Calculations on a free-standing (001) film of 6 cation layers cut from polar orthorhombic (Pca21) HfO2 (polar axis c, with 1 × (Cl⁻ added on the positive face and H⁺ added on the negative face) per 26 Å² cell) with PBEsol on r2SCAN+rVV10 geometries (remark: not checked against measurements; rough, as the bare film leaves this phase) yield a total-energy change per pair of compensating surface charges, relative to the bare film, with HCl consumed (negative if favored) of -1.022 eV. Calculations on a substrate-free ZrO2 film with a thickness of 8 cation layers, cut parallel to the (011) plane of the polar Pca21 crystal (P along c, 1 F⁻ adsorbed on the P+ surface and 1 F substituting for O on the P− surface per 38 Å²) with LDA on r2SCAN+rVV10 geometries (remark: not checked against measurements; rough, as the bare film leaves this phase) yield an energy change ΔE on adding charges to the faces of the bare film by uptake of HF and loss of H2O (per pair, negative when favoured) of -1.924 eV. With PBEsol on r2SCAN+rVV10 geometries, we obtain for a substrate-free Hf0.5Zr0.5O2 film with a thickness of 6 cation layers, cut parallel to the (001) plane of the polar Pca21 crystal (polar axis c, Hf and Zr in alternate planes, with 1 × (3 O replaced by 2 N) on each face per 26 Å² cell, faces named by its polarization as cut) (remark: not checked against measurements; the film left that phase as it relaxed, and what it became depends on the search; rough, as the bare film leaves this phase) an energy to replace 3 O of the bare film with 2 N, using NH3 and producing H2O (negative if favored) of 4.995 eV. Calculations on an unsupported w-ZnO(0001) film (P6_3mc, 3 cation layers) (2×2 supercell, 2 F⁻ adsorbed on the positive surface and as many H⁺ on the negative surface per 36 Å² cell) with one-shot HSE06 on r2SCAN+rVV10 orbitals and geometries (remark: not checked against measurements; rough, as the bare film leaves this phase) yield a total-energy change per pair of compensating surface charges, relative to the bare film, with HF consumed (negative if favored) of -1.456 eV.